First-principles data

HfZn3 (space group Pm-3m)
functional: r²SCAN
ΔE_f: -0.21 eV per atom

Al2CuGa2InO8 (space group Imm2)
functional: LDA
remark: doubtful: it includes the strain energy of another functional's geometry
ΔE_f: -2.29 eV per atom

CdSb2 (space group Pna21)
functional: PBEsol+D3(BJ)
remark: doubtful: it includes the strain energy of another functional's geometry
ΔE_f: 0.17 eV per atom

LiInO2 (space group I-42d)
functional: PBEsol
ΔE_f: -1.70 eV per atom

Na4Zr2Se3S3 (space group Cm)
functional: vdW-DF-cx
remark: doubtful: it includes the strain energy of another functional's geometry
ΔE_f: -1.37 eV per atom

Pb5Se6Zn (space group C2/m)
functional: LDA
remark: doubtful: it includes the strain energy of another functional's geometry
ΔE_f: -0.52 eV per atom

CMo3N3Ta (space group P3m1)
functional: r²SCAN
remark: doubtful: it includes the strain energy of another functional's geometry
ΔE_f: -0.25 eV per atom

ErAu5 (space group F-43m)
functional: SevenNet-0 (machine-learned potential)
ΔE_f: -0.43 eV per atom

CoAu5 (space group Cmmm)
functional: LDA
remark: not the ground state; doubtful: it includes the strain energy of another functional's geometry
ΔE_f: 0.20 eV per atom

ordered Cd0.4Hg0.2Zn0.4Te (space group R3m)
functional: HSE06
ΔE_f: -0.52 eV per atom

CoLa2NiSe6 (space group R-3)
functional: PBEsol
ΔE_f: -1.07 eV per atom

ordered Hf0.5Zr0.5S2 (space group C2/c)
functional: r²SCAN
remark: doubtful: it includes the strain energy of another functional's geometry
ΔE_f: -1.82 eV per atom

Ag2BGaS4 (space group I-4)
functional: LDA
ΔE_f: -0.47 eV per atom

Ga5Si (space group P-62m)
functional: HSE06
ΔE_f: 0.21 eV per atom

NbSi4TiZr2 (space group Pm)
functional: PBEsol
ΔE_f: -0.87 eV per atom

ordered Cd0.8Hg0.2S0.6Te0.4 (space group R3m)
functional: PET-OMat-S (machine-learned potential)
ΔE_f: -0.43 eV per atom

C3Nb2Ta (space group P4/nmm)
functional: PET-OMat-S (machine-learned potential)
ΔE_f: -0.56 eV per atom

B6Nb2Sc (space group P6/mmm)
functional: PBEsol
ΔE_f: -0.92 eV per atom

Ba2GeHg (space group Fm-3m)
functional: r²SCAN
ΔE_f: -0.64 eV per atom

BaAu4Sb (space group F-43m)
functional: PBEsol
ΔE_f: -0.37 eV per atom

CoCu2IrNi4 (space group I4/mmm)
functional: HSE06
ΔE_f: -0.02 eV per atom

ordered Ba0.75Sr0.25ZnO2 (space group Pm)
functional: PBEsol
ΔE_f: -2.11 eV per atom

AsGeTe2Ti2 (space group P-4m2)
functional: LDA
ΔE_f: -0.67 eV per atom

GePtO4 (space group I41md)
functional: SevenNet-l3i5+D3(BJ) (machine-learned potential)
ΔE_f: -1.07 eV per atom

PbS2Sr (space group P4/mmm)
functional: MS1
ΔE_f: -1.42 eV per atom

CaMn2O8 (space group P-3m1)
functional: optB88-vdW
ΔE_f: -1.92 eV per atom

C2N2Nb3Ti (space group P4/mmm)
functional: r²SCAN
ΔE_f: -1.06 eV per atom

ordered LiTa0.5Nb0.5O2 (space group P-6m2), 1/1 SL
functional: PBEsol
ΔE_f: -2.51 eV per atom

AsBaLi2P (space group I4mm)
functional: LDA
ΔE_f: -0.96 eV per atom

NbS5V (space group P21/m)
functional: optB88-vdW
remark: doubtful: it includes the strain energy of another functional's geometry
ΔE_f: -0.79 eV per atom

LuHfZr2 (space group Cmmm)
functional: BLYP
remark: doubtful: it includes the strain energy of another functional's geometry
ΔE_f: 0.11 eV per atom

Ga5P4Sb (space group Imm2)
functional: r2SCAN+D4
ΔE_f: -0.42 eV per atom